DFT results

monoclinic P21/c ZrO2 co-doped with Y (6.25%) and Nb (6.25%) on the cation sublattice, Zr28Y2Nb2O64 SQS supercell, one configuration, matched to the polar phase's (001) plane at -2% biaxial strain, own lowest-energy orientation / r²SCAN+rVV10 / monoclinic angle: 97.8 degrees / volume per cation site: 34.12 Å³ / mean in-plane stress (positive if tensile): -9.4 GPa
Ce-doped m-HfO2 (P21/c), 6.25 cat% Ce, Hf30Ce2O64 SQS supercell, one configuration, matched to the polar phase's (001) plane at -1% biaxial strain, own lowest-energy orientation / r²SCAN+rVV10 / monoclinic angle: 98.2 degrees / volume per cation site: 34.15 Å³ / mean in-plane stress (positive if tensile): -5.3 GPa
Ti-doped m-HfO2 (P21/c), 37.5 cat% Ti, zero pressure, one Hf20Ti12O64 SQS / r²SCAN+rVV10 / monoclinic angle: 99.4 degrees / volume per cation site: 32.40 Å³
monoclinic P21/c ZrO2 co-doped with Sc (6.25%) and V (6.25%) on the cation sublattice, zero pressure, one Zr28Sc2V2O64 SQS / r²SCAN+rVV10 / monoclinic angle: 98.8 degrees / volume per cation site: 34.82 Å³
Ca-doped m-Hf0.5Zr0.5O2 (P21/c), 9.38 cat% Ca, with 4.69% compensating O vacancies, zero pressure, one Zr15Hf14Ca3O61 SQS / r²SCAN+rVV10 / monoclinic angle: 98.8 degrees / volume per cation site: 35.12 Å³
m-HfO2 (P21/c) with Zr on 75% of cation sites, dopants filling adjacent cation planes in turn normal to the polar-phase b axis, fully relaxed Zr24Hf8O64 supercell / r²SCAN+rVV10 / monoclinic angle: 99.2 degrees / volume per cation site: 34.83 Å³
monoclinic (P21/c) ZrO2 with Ce on 12.5% of the cation sites, with the dopants clustered on neighbouring sites, stress-free, Zr28Ce4O64 cell / r²SCAN+rVV10 / monoclinic angle: 98.8 degrees / volume per cation site: 35.98 Å³
monoclinic (P21/c) ZrO2 with La on 6.25% and Y on 6.25% of cation sites and compensating vacancies on 3.12% of O sites, zero pressure, one Zr28La2Y2O62 SQS / r²SCAN+rVV10 / monoclinic angle: 97.6 degrees / volume per cation site: 35.83 Å³